Calculated properties

| Compound | Symmetry | Theory | ΔE_f [eV per atom] |
|---|---|---|---|
| Mg2ZnO3 | C2/c | DFT (PBEsol) | -2.4 |